First-principles data

compound, space group, case, theory, remark, result
TiMo5IrAg, "Pmm2, #25", "substitutional lead impurity at the silver site, sublattice concentration 1/4", LDA, doubtful: it includes the strain energy of another functional's geometry, substitutional energy 0.32 eV
ordered Hf1.5Zr0.5CrMn3, "R3m, #160", -, LDA, -, DOS within ~0.4 eV of E_F 1.192 states/eV per atom; spin polarization near the Fermi level 11.30 %; maximum local spin moment 0.576 μB
SrScSb (100) surface, "P4/nmm, #129", 11.3-Å-thick slab, GGA-PBEsol, -, work function 3.29 eV
Ca2Pd3Si, "R-3m, #166", "substitutional arsenic impurity at the silicon site, sublattice concentration 1/4", PET-MAD-S 1.6 (machine-learned potential), -, substitutional energy -0.27 eV
Sb2Te5, -, "neutral antimony-on-tellurium antisite (4-fold site) in a sheet, cell size N_atoms = 35", r²SCAN, doubtful, total spin magnetic moment of the cell 1 μB
rhombohedral Bi2Te3, R-3m, "S substituting for Te (3-fold site), 1 in 21", r²SCAN+D3(BJ), -, a 4.374 Å; average of the 3 shortest interatomic distances from the doping site 2.759 Å
BaSr2CrF8 (110) surface, "P-1, #2", 10.6-Å-thick slab, r²SCAN, -, maximum local spin moment 3.268 μB
BaSrCuGe, "R3m, #160", -, GGA-PBEsol, without LO-TO splitting, maximum zone-center phonon frequency (no LO-TO splitting) 182 cm^-1
Sc3P, "Pnma, #62", -, r²SCAN, -, a 6.788 Å; lattice parameter b 8.436 Å; unit-cell parameter c 5.766 Å; theoretical density 3.336 g/cm^3; average distance from each atom to its closest neighbor 2.670 Å; shortest interatomic distance 2.656 Å
Ti5WCo4, P4/mmm, "(110) surface, 6.4 Å film", EAM (force field), -, γ_surf 1.76 J/m^2
IrGe4, P3121, "Ag substituting for Ge (site 1 of 3), 1 in 24", r²SCAN+rVV10, -, DOS within ~0.4 eV of E_F 0.250 states/eV per atom
InGa6Sb7, "P1, #1", -, GGA-PBEsol, -, a 6.170 Å; lattice parameter b 7.559 Å; unit-cell parameter c 9.755 Å
TiNbMo, P3m1, -, HSE06, -, DOS within ~0.2 eV of E_F 0.824 states/eV per atom; mean Fermi velocity ⟨v_F⟩ 4.289 10⁵ m/s
PdNi6, I4/mmm, "Au substituting for Ni (site 2 of 3), 1 in 30", GGA-PBEsol, -, DOS within ~0.4 eV of E_F 1.509 states/eV per atom; spin polarization near the Fermi level -63.04 %; total spin magnetic moment of the cell 19.43 μB; maximum local spin moment 0.691 μB
Ba4PtAg2 (110) surface, "C2/m, #12", 13.5-Å-thick slab, r²SCAN, -, γ_surf 0.54 J/m^2
ordered Hg0.5Zn0.5S0.5Se0.5, "Cm, #8", -, vdW-DF-C09, doubtful: the gap is so narrow that the bands may be inverted, electron effective mass m* 0.04 m_0
ordered InAs0.5Sb0.5, "C2/m, #12", -, GGA-PBEsol, -, E_f -0.02 eV per atom
La6As2S, "C2/m, #12", -, SevenNet-l3i5 (machine-learned potential), doubtful: it relaxed to a cell whose proportions differ from the given one's by over 8%, E_f -1.13 eV per atom
AgTeSe4, "P2/c, #13", -, GGA-PBEsol, -, a 4.882 Å; lattice parameter b 7.855 Å; unit-cell parameter c 8.788 Å; theoretical density 5.777 g/cm^3; average distance from each atom to its closest neighbor 2.535 Å; angle between the a and c axes of the conventional cell 109.8 deg
Ca2PtO4 (100) surface, "Pbam, #55", 11.4-Å-thick slab, HSE06, -, calculated bandgap energy 1.62 eV
PtCuZn3 (001) surface, "C2/c, #15", 4.3-Å-thick slab, HISS, -, work function 4.58 eV
Fe3CoPt4 (110) surface, "P4/mmm, #123", 9.5-Å-thick slab, r²SCAN, -, DOS within ~0.2 eV of E_F 0.749 states/eV per atom; spin polarization near the Fermi level -52.81 %; maximum local spin moment 3.459 μB
ScZrCoSi2, "C2/m, #12", "neutral zirconium vacancy, 30-atom cell, μ_i = μ_i(pure element)", PET-OMat-S (machine-learned potential), -, energy of formation 3.74 eV
NiSbTe (110) surface, "P2_13, #198", 8.9-Å-thick slab, GGA-PBEsol, -, γ_surf 0.80 J/m^2